Relaxed structures from a DFT study of a Si vacancy near the interface of SiO2 on 4H-SiC(1-100)

They can include metastable forms and reference structures, such as a clean host or a free molecule. Learned potentials proposed many of the starting structures, and made any amorphous part.

A periodic cell (C80H4O69Si111, charge +2), relaxed in r2SCAN:
264
Lattice="12.3112 0 0 0 10.0772 0 -0.1149 0.7693 25.09" pbc="T T T"
Si 7.63 5.152 0.176
Si 4.495 5.3 0.17
C 7.766 7.05 0.216
C 4.611 7.206 0.181
H 3.06 10.031 0.195
Si 1.467 5.296 0.315
C 1.485 7.189 0.255
Si 10.738 5.132 0.36
C 10.735 7.045 0.376
Si 2.991 2.787 1.105
Si 5.929 2.79 1.091
C 6.07 4.6 1.06
Si 6.184 7.718 1.082
Si 12.277 2.65 1.161
C 9.135 4.546 1.165
C 12.287 4.533 1.182
C 3.027 4.675 1.191
Si 9.198 7.696 1.239
Si 3.048 7.763 1.152
Si 12.279 7.755 1.207
C 3.077 9.632 1.217
C 12.199 9.632 1.233
C 6.398 9.673 1.336
Si 9.154 2.732 1.387
C 8.984 9.646 1.368
C 1.518 2.081 2.03
C 4.546 2.084 2.018
Si 1.501 0.187 2.066
Si 4.635 0.18 2.077
C 10.725 2.059 2.108
C 7.683 9.766 2.142
Si 10.685 0.163 2.164
Si 6.104 5.209 2.903
Si 9.198 5.211 2.949
C 3.055 7.129 2.928
C 6.15 7.097 2.865
Si 3.04 5.244 2.959
Si 12.288 5.193 2.963
C 9.226 7.089 2.975
C 12.291 7.09 2.956
C 7.675 9.634 3.629
Si 1.52 2.702 3.826
Si 4.571 2.709 3.813
Si 7.7 2.729 3.768
C 1.514 4.587 3.846
C 4.585 4.591 3.808
C 7.65 4.599 3.796
C 10.736 4.577 3.829
Si 1.517 7.737 3.845
Si 4.593 7.734 3.805
Si 7.67 7.672 3.809
C 1.507 9.626 3.831
C 4.589 9.622 3.819
Si 10.768 2.694 3.868
Si 10.77 7.714 3.868
C 10.755 9.598 3.883
Si 6.132 0.169 4.65
C 6.154 2.064 4.611
Si -0.014 0.174 4.748
Si 3.045 0.175 4.719
Si 9.214 0.163 4.693
C -0.013 2.07 4.719
C 3.054 2.071 4.697
C 9.204 2.06 4.689
Si 1.51 5.218 5.631
Si 4.588 5.218 5.599
Si 7.664 5.216 5.598
Si 10.747 5.215 5.618
C 1.516 7.112 5.615
C 4.601 7.113 5.575
C 7.672 7.122 5.582
C 10.755 7.103 5.622
Si 6.15 2.696 6.441
C 6.157 9.629 6.428
Si -0.025 2.7 6.5
Si 3.048 2.699 6.48
Si 9.205 2.698 6.495
C 3.056 4.587 6.496
C 6.127 4.582 6.453
C 9.206 4.586 6.477
C 12.275 4.587 6.504
Si -0.022 7.733 6.524
Si 3.06 7.734 6.498
Si 6.135 7.741 6.476
Si 9.216 7.737 6.498
C -0.023 9.62 6.505
C 3.052 9.622 6.48
C 9.198 9.624 6.463
C 4.609 2.071 7.299
C 7.669 2.071 7.342
Si 4.604 10.254 7.34
C 1.506 2.072 7.36
C 10.749 2.08 7.382
Si 1.513 10.255 7.392
Si 7.676 10.257 7.364
Si 10.749 10.259 7.389
Si 6.127 5.218 8.24
C 6.15 7.112 8.233
Si 3.058 5.217 8.294
Si 9.212 5.223 8.274
Si 12.268 5.22 8.298
C -0.032 7.112 8.295
C 3.066 7.11 8.271
C 9.214 7.116 8.262
Si 1.494 2.693 9.139
Si 4.606 2.7 9.077
Si 7.667 2.703 9.128
C 7.659 4.59 9.093
Si 4.628 7.727 9.146
C 4.61 9.612 9.102
C 7.684 9.629 9.129
Si 10.754 2.708 9.192
C 1.495 4.582 9.153
C 4.614 4.588 9.161
C 10.731 4.599 9.209
Si 1.519 7.737 9.168
Si 7.679 7.744 9.156
Si 10.734 7.743 9.193
C 1.508 9.623 9.157
C 10.754 9.632 9.162
C 3.065 2.043 9.905
C 6.116 2.066 9.954
C 9.199 2.075 10.017
Si 3.071 10.223 10.009
Si 6.136 10.26 9.994
Si 9.219 10.269 10.049
C -0.012 2.092 10.104
Si -0.021 10.266 10.088
Si 1.489 5.231 10.93
Si 7.65 5.232 10.851
C 1.524 7.121 10.937
C 4.67 7.109 10.925
C 7.685 7.13 10.932
Si 4.654 5.216 10.989
Si 10.724 5.254 11.028
C 10.715 7.147 10.993
Si 3.046 2.695 11.614
Si 6.072 2.673 11.718
C 3.041 4.584 11.745
Si 9.214 2.682 11.8
C 9.126 4.558 11.774
Si 3.117 7.694 11.781
Si -0.026 7.761 11.817
Si 6.178 7.799 11.834
C 3.083 9.565 11.787
C 6.144 9.672 11.755
C 9.224 9.69 11.833
Si -0.011 2.751 11.934
C 6.211 4.546 11.855
C -0.041 4.646 11.93
Si 9.178 7.814 11.882
C -0.017 9.623 11.878
C 1.618 2.043 12.645
C 4.522 2.084 12.589
C 7.608 2.113 12.629
C 10.739 2.084 12.716
Si 1.574 10.215 12.69
Si 4.599 10.272 12.655
Si 7.652 10.325 12.675
Si 10.764 10.288 12.797
O 8.7 4.943 13.142
O 3.292 6.923 13.232
O 12.24 7.102 13.315
Si 7.159 4.447 13.529
Si 2.997 5.332 13.46
O 6.385 7.491 13.458
O 8.973 7.558 13.509
Si 0.082 5.505 13.624
H 10.667 2.476 13.741
O 2.129 2.519 13.942
O 7.31 2.832 13.881
Si 3.773 2.769 14.13
H 4.635 9.809 14.056
O 1.566 5.244 14.195
O 1.731 9.698 14.213
O 7.61 9.717 14.186
O 4.014 4.397 14.323
Si 7.655 8.088 14.342
O 10.82 9.82 14.362
O 11.374 5.083 14.798
O 6.65 5.128 14.863
O 4.211 2.072 15.492
Si 1.76 8.997 15.67
O 2.789 7.736 15.757
O 7.646 7.818 15.935
Si 11.185 9.416 15.898
O 0.233 8.524 15.964
Si 11.329 4.698 16.371
Si 6.112 5.167 16.387
O 10.999 3.116 16.478
O 5.08 6.416 16.457
O 9.95 8.687 16.61
O 2.281 10.108 16.743
O 11.513 0.631 16.792
Si 3.992 7.53 16.84
Si 4.203 2.843 16.92
O 5.492 3.789 16.962
O 2.956 3.863 17.078
O 0.453 4.947 17.119
O 10.131 5.492 17.092
O 4.625 9.033 17.102
Si 8.499 8.366 17.242
O 7.428 5.277 17.269
Si 11.69 2.045 17.474
O 0.927 2.44 17.72
Si 3.587 10.162 17.717
Si 1.533 3.941 17.817
O 4.173 1.581 17.941
Si 8.803 5.56 18.011
O 7.772 9.661 17.959
O 3.276 7.105 18.24
O 8.662 7.166 18.357
O 11.027 2.133 18.943
O 8.905 4.399 19.163
O 3.178 9.61 19.191
O 1.806 4.361 19.357
Si 8.013 10.237 19.485
Si 3.326 8.036 19.563
O 9.581 9.813 19.638
O 7.89 1.817 19.777
O 4.786 7.806 20.217
Si 8.562 3.275 20.305
O 11.678 8.185 20.384
Si 11.272 2.184 20.539
O 2.074 7.634 20.481
O 7.007 9.357 20.473
Si 1.197 4.358 20.845
Si 10.66 9.408 20.758
O 0.199 3.1 21.02
O 11.512 0.674 21.099
O 9.899 2.825 21.113
O 0.382 5.752 21.068
Si 0.604 7.359 21.069
Si 6.098 8.133 21.083
O 6.906 6.736 21.308
O 7.768 4.207 21.43
O 2.435 4.165 21.928
O 9.669 9.016 21.98
Si 7.789 5.665 22.15
O 9.233 6.437 22.369
O 0.632 7.889 22.594
O 5.511 8.495 22.559
Si 9.378 7.903 23.067
O 2.925 9.039 23.176
Si 2.73 4.519 23.464
O 7.314 5.453 23.72
Si 1.382 8.807 23.655
Si 4.463 8.969 23.655
O 0.691 10.3 23.713
O 4.082 5.439 23.759
O 7.627 0.851 23.863
O 1.445 5.416 23.916
O 8.016 8.256 23.944
H 10.646 5.479 24.042
O 4.94 10.514 23.994
O 10.386 0.865 24.09
O 10.662 8.111 24.06
Si 11.935 1.031 24.616
O 2.872 3.27 24.555
Si 6.239 1.083 24.669
Si 8.949 1.169 24.743
O 6.056 2.711 24.837
O 12.169 2.654 24.779
O 8.813 2.77 25.051

A periodic cell (C80H4O69Si111), relaxed in r2SCAN:
264
Lattice="12.3112 0 0 0 10.0772 0 -0.1149 0.7693 25.09" pbc="T T T"
C 4.609 7.176 0.14
Si 7.624 5.133 0.177
Si 4.531 5.267 0.164
C 7.768 7.031 0.183
C 1.499 7.179 0.234
H 3.068 10.031 0.172
Si 10.751 5.101 0.341
Si 1.486 5.285 0.31
C 10.754 7.001 0.349
Si 6.188 7.756 1.047
Si 6.095 2.671 1.145
Si 3.032 2.774 1.124
C 9.151 4.52 1.13
C 6.076 4.572 1.053
Si 3.071 7.76 1.125
C 6.103 9.589 1.071
C 9.303 9.551 1.065
Si 12.298 2.638 1.162
Si 9.189 2.653 1.237
C -0.004 4.526 1.176
C 3.039 4.67 1.183
Si 9.204 7.734 1.188
Si 12.284 7.754 1.176
C 3.066 9.629 1.194
C 12.233 9.632 1.183
Si 1.508 0.195 2.042
Si 4.644 0.203 2.033
C 1.532 2.084 2.034
C 4.554 2.096 2.011
Si 10.689 0.176 2.099
C 10.746 2.067 2.08
C 7.626 2.255 2.11
C 6.154 7.118 2.848
Si 6.118 5.217 2.877
Si 9.18 5.206 2.918
Si 12.286 5.203 2.947
Si 3.051 5.254 2.945
C 3.062 7.142 2.916
C 9.214 7.104 2.941
C 12.289 7.104 2.938
Si 1.517 2.711 3.818
Si 4.575 2.719 3.801
Si 10.745 2.709 3.838
C 1.516 4.602 3.841
C 4.59 4.608 3.806
C 7.646 4.61 3.82
C 10.732 4.595 3.817
Si 10.748 7.736 3.833
Si 1.518 7.751 3.82
Si 4.613 7.76 3.78
Si 7.669 7.762 3.775
C 1.505 9.639 3.819
C 4.603 9.647 3.808
Si 7.653 2.701 3.861
C 10.737 9.623 3.854
C 7.672 9.619 3.99
Si 3.052 0.192 4.697
Si 6.121 0.22 4.7
Si 9.216 0.213 4.728
Si 12.284 0.191 4.719
C 3.047 2.088 4.702
C 6.105 2.101 4.713
C 9.212 2.099 4.737
C 12.285 2.088 4.713
Si 1.508 5.235 5.616
Si 4.591 5.239 5.584
Si 7.661 5.245 5.592
Si 10.739 5.235 5.598
C 1.514 7.13 5.605
C 4.602 7.135 5.571
C 7.671 7.145 5.585
C 10.748 7.125 5.608
Si 3.044 2.716 6.475
Si 6.123 2.721 6.474
Si 9.213 2.722 6.505
Si 12.279 2.717 6.488
C 3.054 4.607 6.496
C 6.122 4.61 6.473
C 9.206 4.612 6.49
C 12.271 4.607 6.499
Si -0.029 7.753 6.502
Si 3.061 7.753 6.481
Si 6.135 7.764 6.471
Si 9.212 7.762 6.489
C -0.028 9.641 6.498
C 3.048 9.642 6.48
C 6.128 9.649 6.491
C 9.222 9.648 6.515
C 4.585 2.092 7.339
C 1.498 2.091 7.364
C 7.665 2.095 7.362
C 10.755 2.102 7.407
Si 1.508 10.273 7.377
Si 4.585 10.275 7.361
Si 7.673 10.278 7.374
Si 10.758 10.282 7.403
Si 6.123 5.24 8.241
C 6.146 7.132 8.245
Si 3.055 5.234 8.285
Si 9.21 5.243 8.269
Si 12.263 5.237 8.285
C -0.036 7.13 8.289
C 3.063 7.129 8.27
C 9.212 7.136 8.269
Si 1.488 2.709 9.135
Si 4.592 2.717 9.091
Si 7.664 2.721 9.131
C 7.657 4.609 9.105
Si 4.622 7.744 9.145
C 4.596 9.628 9.128
C 7.681 9.647 9.15
Si 10.754 2.726 9.196
C 1.49 4.6 9.155
C 4.608 4.606 9.174
C 10.729 4.618 9.217
Si 1.515 7.754 9.157
Si 7.677 7.762 9.154
Si 10.733 7.761 9.187
C 1.503 9.641 9.159
C 10.759 9.65 9.183
C 3.052 2.059 9.924
C 6.11 2.082 9.968
C 9.197 2.092 10.031
Si 3.06 10.239 10.016
Si 6.129 10.276 10.001
C -0.013 2.11 10.118
Si -0.021 10.283 10.092
Si 9.218 10.286 10.053
Si 1.484 5.246 10.924
Si 7.648 5.247 10.852
C 1.519 7.137 10.937
C 4.665 7.124 10.933
C 7.682 7.145 10.94
Si 4.648 5.231 10.988
Si 10.72 5.269 11.026
C 10.713 7.162 10.998
Si 3.036 2.71 11.622
Si 6.067 2.686 11.722
Si 9.21 2.696 11.805
C 3.034 4.598 11.753
C 9.122 4.573 11.784
Si 3.111 7.707 11.781
Si -0.029 7.774 11.816
Si 6.174 7.812 11.835
C 3.075 9.579 11.801
C 6.139 9.685 11.769
C 9.222 9.704 11.844
Si -0.014 2.765 11.938
C 6.207 4.56 11.864
C -0.044 4.66 11.935
Si 9.177 7.828 11.88
C -0.018 9.637 11.89
C 4.516 2.099 12.6
C 7.604 2.125 12.64
C 1.612 2.058 12.66
C 10.735 2.097 12.727
Si 1.569 10.231 12.697
Si 4.592 10.286 12.661
Si 7.649 10.336 12.682
Si 10.762 10.3 12.8
O 8.697 4.953 13.157
O 3.283 6.935 13.236
O 12.239 7.115 13.32
Si 7.153 4.457 13.529
Si 2.99 5.344 13.46
O 6.383 7.5 13.464
O 8.975 7.568 13.512
Si 0.08 5.517 13.623
H 10.666 2.487 13.753
O 7.307 2.844 13.894
O 2.122 2.529 13.962
Si 3.767 2.781 14.136
H 4.628 9.827 14.065
O 1.562 5.257 14.204
O 1.723 9.722 14.228
O 7.61 9.723 14.197
O 4.003 4.41 14.335
Si 7.655 8.093 14.34
O 10.82 9.828 14.37
O 11.379 5.096 14.807
O 6.639 5.131 14.868
O 4.205 2.079 15.497
O 2.796 7.743 15.742
Si 1.76 8.999 15.67
O 7.649 7.806 15.932
Si 11.186 9.405 15.897
O 0.236 8.515 15.964
Si 11.335 4.683 16.371
Si 6.11 5.162 16.392
O 11.021 3.095 16.453
O 5.079 6.413 16.47
O 9.956 8.663 16.605
O 11.514 0.611 16.805
Si 3.987 7.529 16.837
O 2.278 10.097 16.76
Si 4.199 2.838 16.928
O 5.488 3.785 16.971
O 2.956 3.861 17.094
O 0.453 4.931 17.134
O 10.13 5.455 17.101
O 4.624 9.028 17.104
Si 8.505 8.342 17.242
O 7.429 5.263 17.271
Si 11.697 2.033 17.471
O 0.937 2.422 17.713
Si 3.585 10.149 17.732
Si 1.533 3.927 17.836
O 4.17 1.573 17.946
Si 8.802 5.528 18.024
O 7.773 9.631 17.956
O 3.245 7.103 18.219
O 8.673 7.139 18.353
O 11.031 2.143 18.931
O 8.897 4.357 19.16
O 3.183 9.59 19.202
O 1.806 4.333 19.374
Si 8.019 10.193 19.493
Si 3.333 8.009 19.563
O 9.593 9.781 19.613
O 7.889 1.774 19.773
O 4.816 7.764 20.145
Si 8.559 3.232 20.315
O 11.697 8.145 20.342
Si 11.28 2.151 20.533
O 2.088 7.593 20.479
O 7.017 9.301 20.465
Si 10.676 9.363 20.735
Si 1.204 4.33 20.873
O 0.198 3.072 21.017
O 11.542 10.706 21.036
O 9.901 2.773 21.105
O 0.387 5.727 21.07
Si 0.612 7.335 21.074
Si 6.112 8.056 21.063
O 6.933 6.659 21.231
O 7.77 4.157 21.429
O 2.437 4.129 21.94
O 9.68 8.958 21.937
Si 7.793 5.623 22.152
O 9.237 6.4 22.338
O 5.5 8.332 22.527
O 0.619 7.899 22.576
Si 9.372 7.866 23.051
O 2.944 8.967 23.109
Si 2.744 4.492 23.487
Si 1.415 8.793 23.641
Si 4.485 8.936 23.607
O 4.098 5.397 23.747
O 7.308 5.439 23.702
O 0.777 10.305 23.683
O 4.98 10.504 23.715
O 7.657 0.893 23.796
O 10.502 0.884 23.845
O 1.461 5.412 23.902
O 8.001 8.223 23.894
H 10.689 5.435 24.026
O 10.652 8.083 24.035
Si 6.209 1.111 24.54
Si 11.978 1.036 24.551
Si 9.063 1.18 24.572
O 2.857 3.248 24.568
O -0.093 2.655 24.768
O 5.986 2.719 24.753
O 9.069 2.796 24.825

A periodic cell (C80H4O69Si111, charge +1, net moment 1 μB), relaxed in r2SCAN:
264
Lattice="12.3112 0 0 0 10.0772 0 -0.1149 0.7693 25.09" pbc="T T T"
Si 7.633 5.164 0.188
Si 4.499 5.304 0.173
C 7.763 7.053 0.224
C 4.609 7.2 0.179
H 3.059 10.03 0.194
Si 1.466 5.298 0.321
C 1.484 7.191 0.259
Si 10.738 5.132 0.367
C 10.735 7.031 0.387
Si 2.993 2.788 1.114
Si 5.934 2.793 1.093
C 6.071 4.604 1.063
Si 6.184 7.752 1.089
Si 12.273 2.65 1.17
C 9.137 4.549 1.17
C 12.29 4.531 1.187
C 3.028 4.676 1.192
Si 9.203 7.723 1.238
Si 3.054 7.764 1.151
Si 12.272 7.754 1.208
C 3.076 9.633 1.217
C 12.198 9.634 1.231
C 9.018 9.622 1.349
C 6.363 9.657 1.319
Si 9.14 2.736 1.405
C 1.517 2.08 2.035
C 4.545 2.09 2.021
Si 1.499 0.185 2.062
Si 4.649 0.18 2.063
C 10.724 2.064 2.114
C 7.683 9.807 2.141
Si 10.669 0.164 2.152
Si 6.109 5.221 2.905
Si 9.194 5.223 2.95
C 3.056 7.133 2.93
C 6.149 7.099 2.871
Si 3.043 5.248 2.96
Si 12.286 5.196 2.965
C 9.223 7.091 2.977
C 12.29 7.093 2.96
Si 7.704 2.731 3.748
C 7.675 9.605 3.675
Si 1.521 2.702 3.827
Si 4.575 2.712 3.811
C 1.516 4.588 3.848
C 4.586 4.594 3.81
C 7.651 4.602 3.802
C 10.736 4.58 3.833
Si 1.517 7.74 3.841
Si 4.603 7.74 3.8
Si 7.671 7.707 3.817
C 1.506 9.628 3.832
C 4.597 9.629 3.817
Si 10.765 2.696 3.867
Si 10.759 7.719 3.863
C 10.748 9.604 3.881
Si 6.156 0.171 4.645
C 6.155 2.069 4.609
Si -0.021 0.174 4.74
Si 3.053 0.176 4.71
Si 9.191 0.163 4.689
C -0.012 2.071 4.722
C 3.056 2.073 4.698
C 9.205 2.064 4.691
Si 1.51 5.22 5.628
Si 4.591 5.221 5.595
Si 7.665 5.218 5.596
Si 10.746 5.218 5.615
C 1.517 7.113 5.616
C 4.602 7.115 5.578
C 7.674 7.109 5.592
C 10.754 7.105 5.624
Si 6.151 2.695 6.429
C 6.156 9.629 6.435
Si -0.025 2.7 6.497
Si 3.05 2.699 6.475
Si 9.206 2.697 6.486
C 3.058 4.588 6.497
C 6.127 4.581 6.456
C 9.208 4.584 6.48
C 12.276 4.588 6.506
Si -0.024 7.734 6.518
Si 3.063 7.735 6.493
Si 6.141 7.74 6.471
Si 9.211 7.736 6.495
C -0.024 9.622 6.504
C 3.053 9.623 6.479
C 9.2 9.624 6.47
C 4.61 2.07 7.299
C 7.669 2.071 7.342
Si 4.607 10.252 7.335
C 1.507 2.072 7.36
C 10.749 2.079 7.384
Si 1.514 10.255 7.385
Si 7.676 10.255 7.361
Si 10.747 10.258 7.385
Si 6.128 5.217 8.234
C 6.15 7.112 8.237
Si 3.059 5.217 8.29
Si 9.213 5.222 8.268
Si 12.268 5.22 8.293
C -0.032 7.112 8.296
C 3.066 7.111 8.273
C 9.215 7.116 8.266
Si 1.495 2.693 9.133
Si 4.607 2.698 9.07
Si 7.668 2.702 9.12
C 7.66 4.589 9.095
Si 4.629 7.727 9.143
C 4.609 9.612 9.104
C 7.685 9.628 9.133
Si 10.753 2.707 9.186
C 1.496 4.582 9.154
C 4.615 4.587 9.162
C 10.731 4.598 9.21
Si 1.519 7.737 9.163
Si 7.68 7.743 9.153
Si 10.734 7.743 9.19
C 1.508 9.623 9.157
C 10.755 9.632 9.165
C 3.066 2.043 9.905
C 6.117 2.065 9.954
C 9.199 2.074 10.017
Si 3.071 10.222 10.004
Si 6.136 10.259 9.991
Si 9.219 10.268 10.045
C -0.011 2.092 10.104
Si -0.021 10.265 10.083
Si 7.651 5.231 10.847
Si 1.489 5.231 10.926
C 1.524 7.121 10.937
C 4.67 7.109 10.927
C 7.685 7.129 10.935
Si 4.654 5.215 10.984
Si 10.723 5.253 11.024
C 10.716 7.146 10.995
Si 3.046 2.695 11.61
Si 6.072 2.672 11.713
C 3.041 4.583 11.745
Si 9.214 2.682 11.795
C 9.126 4.558 11.774
Si 3.117 7.693 11.779
Si -0.026 7.76 11.815
Si 6.179 7.798 11.833
C 3.083 9.564 11.787
C 6.144 9.671 11.757
C 9.224 9.69 11.834
Si -0.011 2.75 11.929
C 6.211 4.546 11.855
C -0.04 4.645 11.93
Si 9.179 7.813 11.88
C -0.017 9.622 11.879
C 1.618 2.043 12.643
C 4.522 2.085 12.589
C 7.608 2.113 12.629
C 10.739 2.083 12.714
Si 1.574 10.216 12.685
Si 4.598 10.272 12.652
Si 7.653 10.325 12.672
Si 10.765 10.288 12.793
O 8.701 4.942 13.144
O 3.29 6.923 13.233
O 12.242 7.101 13.316
Si 7.158 4.446 13.525
Si 2.996 5.331 13.456
O 6.385 7.493 13.46
O 8.974 7.56 13.511
Si 0.084 5.503 13.621
H 10.668 2.476 13.739
O 2.129 2.517 13.942
O 7.311 2.832 13.882
Si 3.773 2.769 14.126
H 4.633 9.812 14.055
O 1.567 5.243 14.196
O 1.728 9.703 14.213
O 7.611 9.719 14.187
O 4.013 4.397 14.324
Si 7.655 8.09 14.341
O 10.822 9.825 14.364
O 11.379 5.084 14.801
O 6.653 5.126 14.863
O 4.206 2.073 15.491
Si 1.759 8.999 15.666
O 2.788 7.738 15.754
O 7.645 7.821 15.936
Si 11.185 9.418 15.897
O 0.233 8.526 15.965
Si 11.33 4.696 16.372
Si 6.111 5.167 16.384
O 11.004 3.112 16.476
O 5.076 6.416 16.455
O 9.95 8.686 16.608
O 2.281 10.109 16.741
O 11.514 0.628 16.798
Si 3.989 7.531 16.838
Si 4.2 2.844 16.918
O 5.49 3.789 16.958
O 2.955 3.865 17.083
O 0.451 4.944 17.128
O 10.126 5.484 17.089
O 4.624 9.033 17.099
Si 8.499 8.367 17.244
O 7.423 5.28 17.272
Si 11.692 2.044 17.478
O 0.93 2.438 17.721
Si 3.585 10.161 17.716
Si 1.533 3.94 17.826
O 4.173 1.581 17.939
Si 8.8 5.557 18.014
O 7.775 9.66 17.964
O 3.269 7.107 18.235
O 8.666 7.163 18.355
O 11.03 2.139 18.945
O 8.902 4.394 19.161
O 3.175 9.608 19.188
O 1.809 4.357 19.364
Si 8.016 10.233 19.496
Si 3.329 8.034 19.564
O 9.586 9.812 19.638
O 7.891 1.815 19.782
O 4.8 7.806 20.19
Si 8.559 3.276 20.315
O 11.686 8.188 20.381
Si 11.273 2.185 20.544
O 2.08 7.631 20.484
O 7.009 9.352 20.477
Si 10.662 9.405 20.766
Si 1.201 4.36 20.856
O 0.2 3.102 21.02
O 11.516 0.674 21.092
O 9.901 2.827 21.113
O 0.385 5.755 21.064
Si 0.608 7.362 21.078
Si 6.096 8.127 21.089
O 6.903 6.728 21.306
O 7.769 4.212 21.431
O 2.435 4.165 21.935
O 9.669 9.012 21.978
Si 7.791 5.67 22.165
O 9.233 6.445 22.362
O 5.485 8.479 22.548
O 0.633 7.894 22.596
Si 9.371 7.909 23.08
O 2.92 9.044 23.176
Si 2.731 4.519 23.478
O 7.318 5.455 23.727
Si 1.381 8.812 23.666
Si 4.46 8.971 23.664
O 0.684 10.303 23.709
O 4.086 5.431 23.761
O 7.626 0.859 23.887
O 1.446 5.421 23.917
O 7.999 8.245 23.934
O 4.944 10.519 23.964
O 10.387 0.897 24.066
H 10.649 5.47 24.05
O 10.653 8.121 24.064
Si 11.928 1.036 24.617
O 2.866 3.268 24.561
Si 6.227 1.086 24.687
Si 8.956 1.173 24.767
O 6.049 2.723 24.832
O 12.177 2.658 24.785
O 8.8 2.778 25.069
